Simulation summary

formula  case  method  remark  equilibrium trap charge state with the Fermi level at Ev of GaN [e]  stable charge state at the CBM of GaN [e]
F on N's site with added H near the interface of Al2O3 on GaN(0001)  distance from interface 1 6.2 Å, within GaN, (0001) Ga-face in contact with Al2O3  DFT (r2SCAN)  one site in one model; shallow levels aren't counted  3  1
interstitial H near Si3N4-covered polar faces of GaN  Ga-face (0001) GaN/amorphous Si3N4 interface 1, 1.0 Å on the a-Si3N4 side, bonded to 1 N in charge state +1, to 1 Si in charge state -1  TASK  one site in one model; shallow levels aren't counted; the defect moves or rebonds away from this site  1  -1
interstitial hydrogen close to the interface between HfO2 and GaN(0001)  1.1 Å into the amorphous HfO2 from interface 1, the Ga face, (0001), of GaN against HfO2, bonded to 1 O at charge +1, bonded to 1 Ga + 1 Hf at charge -1  TASK  one site in one model; shallow levels aren't counted; its depth differs with its charge  1  -1
O vacancy with added NH near the interface of Al2SiO5 on GaN(0001)  Ga-face (0001) GaN/a-Al2SiO5 interface 1, 0.8 Å into the Al2SiO5  TASK  one site in one model; shallow levels aren't counted  2  0.00